At the HSE06 on r2SCAN geometries level, substitutional Mn on the Ga site at the Ga-core vacancy-type Frank partial in GaAs (gallium(III) arsenide) (F-43m) (Burgers vector 1/3⟨111⟩, line along ⟨110⟩, fault plane (111), lowest core structure found, one defect per 16.0 Å of line) (remark: not checked against measurements; includes the potential of a charged line, which depends on the cell) shows a charge transition level ε(+1/0) at the dislocation core, relative to the bulk VBM of 0.28 eV and a charge transition level ε(0/-1) at the dislocation core, relative to the bulk VBM of 0.30 eV.
According to r2SCAN molecular dynamics, the recoil ejection of HfCl4 from the surface of Cl-modified a-HfO<sub>2</sub> (O → 2 Cl, 7.5 per nm²), initially bare (kick along the outward normal to the group HfCl4 as a whole with ligands that it shared with its neighbours, which has 2 Hf-Cl and 1 Cl-Hf bonds to the surface and whose Hf lies 1.39 Å below the highest atom, 1.19 nm² cell at 0 K, one trajectory after a recoil of 5.693 eV) (remark: a learned potential made the glass) has a kinetic energy of HfCl<sub>4</sub> along the surface normal at t = 602.02 fs of 0.94 eV and a kinetic energy of HfCl<sub>4</sub> along the surface normal at t = 671.02 fs of 0.92 eV.
At the RPBE//r2SCAN+rVV10 level, the reaction SiH3CH3(g) → SiH3* + CH3* (dissociative adsorption; the two halves go to neighbouring atoms of two dimers in one row) at whichever two nearby dimer atoms give the lowest path (bare Ge and bare Ge) on bare Ge(001)-2×1 surface (2.56 nm² cell) (remark: not checked against measurements) shows a binding energy before reaction (negative if bound) of 0.18 eV, an E(product) − E(separated reactants) of -0.42 eV and a reaction energy at the most stable site found, from separated reactants to product of -0.63 eV.
At the ωB97M-V/C-PCM//B3LYP-D4 level, Si–Ge bond cleavage in SiH(GeH<sub>3</sub>)(OH)-GeH<sub>3</sub> (SiGe cluster model) by OH⁻ and N(CH<sub>3</sub>)<sub>4</sub>⁺ in aqueous solution (3 further explicit waters, etchant at 1 mol/L, its parts already together, associative path) (remark: this method missed its lab check; in ωB97M-V/SMD it lies below a neighboring minimum, so is no barrier from that side) shows a ΔG(isolated reactants → transition state 2) for cleavage of the Si–Ge bond at 25 °C of -11.2 kJ mol⁻¹.
At the DD-r2SCAN level, a Ni atom occupying a Ti lattice site (Ni<sub>Ti</sub>) in anatase titania (net spin 2 μB at charge +2 and 1 μB at charge +1) (remark: the same atoms are lower as another defect; from an extrapolated curve; such values missed their lab check) shows a Franck–Condon energy E<sub>FC</sub> in final charge state +2, from the ground-state geometry of initial charge state +1 of 1.17 eV and a Huang–Rhys factor for lattice relaxation after the charge-state change +1 → +2, evaluated in charge state +2 of 29.
At the r2SCAN+rVV10 level, polar orthorhombic (Pca21) HfO2 with Ba on 3.12% of the cation sites and W on 3.12% of the cation sites (stress-free, one quasi-random Hf30BaWO64 cell, single domain, axis 1 the long one and 3 along the polarization as counted from fluorite) (remark: not checked against measurements) shows a piezoelectric tensor element e33 of -1.67 C/m2, a piezoelectric tensor element e31 of -2.33 C/m2, a piezoelectric tensor element e32 of -1.55 C/m2, a piezoelectric tensor element e15 of -0.29 C/m2 and a piezoelectric tensor element e24 of 0.70 C/m2.
At the ωB97M-V//r2SCAN+rVV10 level, dicobalt hexacarbonyl tert-butylacetylene adsorbed on bare InP(110) (coverage 0.68 per nm², intact) (remark: the same calculation in r2SCAN+rVV10 missed its lab check) shows a ΔE<sub>ads</sub> (negative means binding) of -1.03 eV.
According to LAK on r2SCAN geometries, a Zn atom (bonded to 4 O; 2.56 Å from the defect) at an O vacancy holding one H (charge +1; as H on metal; the missing O was bonded to 1 In and 3 Zn; nearest metals Zn at 1.9 Å, Zn at 2.0 Å, In at 2.3 Å, Zn at 2.6 Å and Zn at 3.4 Å) in a-In-Zn-O (cation ratio In:Zn = 1:2) (remark: such values missed their lab check; a learned potential made the glass) has a ⁶⁷Zn C_Q of 54.6 MHz.
At the binary-encounter-Bethe (BEB) theory on G0W0 levels//ωB97X-D3(BJ) level, gaseous CoCp(vtms) (name: (cyclopentadienyl)(vinyltrimethylsilane)cobalt) (remark: not checked against measurements) shows a total electron-impact ionization cross section at 50 eV of 32.3 Å², a total electron-impact ionization cross section at 70 eV of 34.3 Å², a total electron-impact ionization cross section at 100 eV of 33.6 Å², a total electron-impact ionization cross section at 200 eV of 27.2 Å², a total electron-impact ionization cross section at 500 eV of 16.4 Å² and a total electron-impact ionization cross section at 1000 eV of 10.0 Å².
At the RPBE//r2SCAN+rVV10 level, the removal of one surface atom as GaCl3(g) on initially unpassivated In<sub>0.5</sub>Ga<sub>0.5</sub>As(110) with chlorine adsorbed to an areal density of 11.0 atoms/nm² (1.46 nm² cell) (remark: not checked against measurements; a rebuilt layer, which a real surface needn't reach; an upper bound; the alloy is an ordered stand-in) shows an energy of removal at the most favourable site found, using surface ligands where any are needed of 0.44 eV.
According to HSE06, B on C's site next to O on C's site in C (Fd-3m) (charge 0, spin 1/2, about Cs symmetry) has a net spin magnetization summed over all B sites of 0.00 electrons, a net spin magnetization summed over all C sites of 0.91 electrons and a net spin magnetization summed over all O sites of 0.09 electrons.
According to optB88-vdW on rev-vdW-DF2 geometries, an ordered monolayer of the alcohol C10H5F17O (R-OH → RO* + H*, R = 1H,1H,2H,2H-perfluorodecyl, H* on a surface anion) on bare tetragonal SrTiO3(001), TiO2-ended (3.3 molecules per nm², 1 per cell) (remark: not checked against measurements) has an average reaction energy per adsorbate (uncoated surface and gas as reference, negative = favourable) of -2.56 eV.
At the optB88-vdW//rev-vdW-DF2 level, SiH<sub>3</sub>Cl adsorbate on CoSi<sub>2</sub>(111) (Si termination) precovered with acetylacetonate at 3.4 nm⁻² (1.49 nm² cell, acac: acetylacetonate) (remark: the same calculation in rev-vdW-DF2 missed its lab check on clean surfaces; the layer has a lower arrangement that the search missed) shows a binding energy to the surface (negative if bound) of -0.31 eV.
At the HSE06 level, the complex formed by a F atom occupying an O lattice site and a Sr atom occupying a Hf lattice site (F<sub>O</sub>–Sr<sub>Hf</sub>) in ordered Hf<sub>0.5</sub>Zr<sub>0.5</sub>O<sub>2</sub> (Pc) (polar orthorhombic phase, Hf and Zr in alternate (001) planes, charge 0, spin 1/2, on the O site with 2 Hf and 1 Zr at a mean 2.11 Å, about C1 symmetry, nucleus: O with 2 Hf at 2.05 to 2.13 Å and 1 Zr at 2.17 Å, 2.71 Å from the atom with the most spin) (remark: this charge is never the stable one; the defect's images may have set the spin's place) shows a p-projected spin magnetization within the atom's PAW sphere of 0.026 electrons.
At the DD-PBE0 level, F interstitial in amorphous In-Ga-Zn-O (In:Ga:Zn = 3:1:1) (remark: a learned potential made the glass; not checked against measurements; a lower hop is often missed; one hop doesn't show how mobile it is) shows a σ(E<sub>m</sub>,min) over sites, F single hop, q = -1 of 0.29 eV.
At the rev-vdW-DF2 level, WSe<sub>2</sub> (tungsten diselenide) (P6<sub>3</sub>/mmc) (2H polytype, in shear on (10-10) along [-12-10], other stresses relaxed) (remark: the same calculation in r2SCAN+rVV10 missed its lab check) shows a theoretical strength in shear τ<sub>th</sub> (first local maximum of the Cauchy stress) of 9.23 GPa.
According to optB88-vdW//rev-vdW-DF2, H<sub>2</sub>O(a) → OH(a) + H(a) on the Ir(211) surface with a preadsorbed oxygen density of 9.1 atoms/nm² (1.09 nm² cell) (remark: not checked against measurements; the layer rearranges into a lower form than its reference; the layer rearranges into a higher form than its reference, and a lower one may exist; the layer has a lower arrangement that the search missed; the search may have missed a lower arrangement of the layer) has a ΔE<sub>rxn</sub> (species adsorbed separately) of 0.78 eV.
According to r2SCAN+rVV10//rev-vdW-DF2, NH<sub>3</sub> coadsorbed with acac on Ru(10-15) (acac preadsorbed at 1.8 nm⁻²) (1.69 nm² cell, acac: acetylacetonate) (remark: the same calculation in rev-vdW-DF2 missed its lab check on clean surfaces) has a binding energy to the surface (negative if bound) of -1.83 eV.
According to optB86b-vdW on r2SCAN geometries, vacancy-mediated Nb diffusion in ZrC (zirconium monocarbide) (Fm-3m) (on Zr's site, paired with a vacancy of Zr) (remark: not checked against measurements; a lower path may be missing; may be too low, as another hop didn't converge; activation energies built on it missed their lab check) has a barrier to long-range 3D migration of 5.25 eV and an E<sub>saddle</sub>,max (solute hops) − E<sub>min</sub> (solute–vacancy pair) of 5.25 eV.
According to CCSD(T)//ωB97X-D3(BJ), the gas-phase dissociative electron attachment e⁻ + Zr(OEt)2 → Zr(OEt) + OEt⁻ (remark: not checked against measurements; a ground state's spin is unsure) has a thermodynamic threshold energy at 0 K of 3.28 eV.
At the PW6B95-D3(BJ)//ωB97X-D3(BJ) level, the gas-phase conversion of In(CH<sub>3</sub>)<sub>3</sub> to In(SiCl<sub>3</sub>)(CH<sub>3</sub>)<sub>2</sub> via silylation by Si<sub>2</sub>Cl<sub>6</sub> with release of SiCl<sub>3</sub>CH<sub>3</sub> (remark: not checked against measurements; a lower saddle may exist) shows a H(TS) − ΣH(isolated starting reactants) at 298 K for step 1 of 2 on the singlet path of 74.8 kJ mol⁻¹.
According to BEEF-vdW on rev-vdW-DF2 geometries, an ordered monolayer of the amine C10H6F17N (R-NH2 → RNH2*, R = 1H,1H,2H,2H-perfluorodecyl) on clean TiN(100) (2.8 molecules per nm², 1 per cell) (remark: not checked against measurements) has an average reaction energy per adsorbate (uncoated surface and gas as reference, negative = favourable) of -1.49 eV and a work function of the surface without the monolayer of 3.15 eV.
According to ωB97M-V//r2SCAN+rVV10, the reaction SiH3CH3(g) + H* → SiH2CH3* + H2(g) (exchange with a surface group; the two bonds swap partners) at a surface Si atom on H-terminated Si(111) (1.15 nm² cell) (remark: not checked against measurements) has a binding energy before reaction (negative if bound) of -0.22 eV, a ΔE<sub>rxn</sub> from the separated reactants to the separated products of -0.16 eV, a reaction energy from separated reactants to adsorbed products, before desorption of -0.20 eV and an E<sub>des</sub> of the gaseous product of 0.04 eV.
According to optB88-vdW//rev-vdW-DF2, the reaction Rh(cod)(Cp)* + O* → Rh(Cp)* + cyclo[CH(O)CH2CH2CHCHCH2CH2CH]* on Rh(211) (cod: 1,5-cyclooctadiene) (remark: this method puts whole depositions too far uphill; an adsorbate's ring lies on the surface, and has nearly left its metal) has a ΔE<sub>rxn</sub> (species adsorbed separately) of -0.77 eV.
At the r2SCAN+rVV10 level, one N2 molecule in borosilicate glass with an atomic ratio B:Si = 4:15 (modeled as Si<sub>30</sub>B<sub>8</sub>O<sub>72</sub>) (at one cell's bottleneck, in a ring of 6 Si, 2 B and 8 O atoms, centred 1.99 Å from the nearest atom of the undisturbed glass, closest contact N to O 2.64 Å, at the transition state) (remark: the glass is a bond-switching model) shows a highest harmonic normal-mode frequency of the gas species with the glass network fixed of 2490 cm⁻¹, a 2nd highest harmonic vibrational wavenumber of the guest in the rigid glass of 270 cm⁻¹, a 3rd highest harmonic vibrational wavenumber of the guest in the rigid glass of 210 cm⁻¹, a 4th largest harmonic wavenumber of the guest species with the host immobilized of 110 cm⁻¹ and a 5th largest harmonic wavenumber of the guest species with the host immobilized of 70 cm⁻¹.
According to HSE06, a Sb atom occupying a Ga lattice site (Sb<sub>Ga</sub>) in luzonite-type Ga<sub>0.75</sub>Al<sub>0.25</sub>As (an ordered alloy) has a photoluminescence linewidth at room temperature for recombination of a conduction-band electron with the defect in charge state +2 of 0.25 eV.
At the RPBE on r2SCAN geometries level, Zn<sub>i</sub> diffusion in TiSi (titanium monosilicide) (Pnma) (axes b < c < a) (remark: not checked against measurements) shows a diffusion barrier along [010] of 1.91 eV, a barrier to long-range 3D migration of 2.29 eV and a solution energy at the highest saddle point, relative to bulk Zn of 5.63 eV.
At the ωB97M-V//r2SCAN+rVV10 level, the ligand transfer F* + TiCl4 → Cl* + TiFCl3, which hands Cl to the added Zr atom (originally bonded to 6 F; already with 1 Cl in place of as many F) on β-ZrF<sub>4</sub>(100) with one extra ZrF<sub>4</sub> unit (1.54 nm² cell) (remark: r2SCAN+rVV10 missed its lab check on barriers; a higher saddle may lie on the way; a lower path may exist; the saddle may be that of another motion) shows a barrier height measured from the adsorbed state of 0.23 eV, a transition-state energy relative to the separated reactants of -0.90 eV, a reverse barrier (from the adsorbed state) of 0.08 eV and a max_(i<j) (E<sub>j</sub> − E<sub>i</sub>) along the reaction path, including desorption of 1.20 eV.
At the PBEsol ΔSCF on r2SCAN+rVV10 geometries level, a Mo atom (bonded to 2 O and 2 Cl, and to O of the surface) of intact adsorbed MoO2Cl2 on hydroxyl-covered MgO(111) bearing 13.1 bridge-bonded OH per nm² (coverage 1.09 per nm²) (remark: its lab check passed, but had no case like this; its calibration, in a metal, may not carry over; a bond of the surface opens; less sure, as electrons probably drifted into a level that the hole pulls down; functionals disagree widely; less sure for a transition metal in a compound) shows a Mo 3d5/2 BE (vs. E<sub>vac</sub> of the adsorbate-free surface, one-point calibration to experiment) of 234.65 eV.
According to RPBE//rev-vdW-DF2, MoP(PF<sub>3</sub>)<sub>4</sub>* decomposition to Mo(PF<sub>3</sub>)<sub>4</sub>* + P* over Mo/N-terminated β-Mo<sub>2</sub>N(001) (remark: this method puts whole depositions too far uphill; a pose with a barely broken bond is lower) has a ΔE<sub>rxn</sub> (species adsorbed separately) of -1.11 eV.
According to PBEsol, an uncharged 180° domain wall in an SnS-type monolayer of Sn2SeTe (Sn and Se above, Sn and Te below) (started on a row with a lower metal, two walls per 10 cells) (remark: not checked against measurements; the wall may be at a saddle, and functionals differ widely) has a domain wall energy (negative if stripe domains are favored) of 9.66 meV/Å, a w<sub>DW</sub> from the steepest inter-row gradient of 11.3 Å and a peak polar displacement between the walls normalised to that of the uniformly polarised layer of 0.92.
At the transition-state theory on RPBE//r2SCAN+rVV10 level, the etch step (*N)2(*NH)Si(NH2) + HF(g) + HF(g) → (*N)(*NH)SiF(NH2) + *NH + HF(g) (HF breaking the Si-N back bond (to *N), with a second HF as the proton's relay) on amorphous Si3N4 with 4.3 NH2 and 4.3 NH per nm² (at the Si that starts bonded to N at 1.71, N at 1.71, N at 1.81 and N at 1.85 Å, whose 1.81 Å bond breaks, 1.16 nm² cell) (remark: r2SCAN+rVV10 missed its lab check on barriers; a higher saddle may lie on the way; a proton is already shared or passed in the adsorbed state; its edge-sharing tetrahedra may be unusually reactive; one patch of a glass that a learned potential made; one site of one small amorphous model; the surface is metastable, as it has a lower form) shows a log base 10 of the per-second reaction rate constant of the adsorbed species at 25 °C of -16.4, a log base 10 of the per-second reaction rate constant of the adsorbed species at 250 °C of -4.0 and a log base 10 of the per-second reaction rate constant of the adsorbed species at 600 °C of 2.7.